Calculated properties

Task: estimate the PBEsol at r2SCAN's lattice result for interstitial H in zinc-blende BN (charge 0, C3v symmetry, local vibrational mode: the only one, mainly a stretch of N-H) (remark: rough, as the stretch pulls hard on its neighbours).
Answer: harmonic frequency calculated in the 96-atom host supercell with one k-point 2952 1/cm

Q: What does HSE06 at r2SCAN's lattice give for the W-H pair (W_Hf–Hᵢ) in ordered Hf₀.₅Zr₀.₅O₂ [Pc, No. 7] (polar orthorhombic phase, Hf and Zr in alternate (001) planes, charge -1, C1 symmetry, local vibrational mode: the 3rd highest of 3)?
A: The harmonic frequency is 955 1/cm.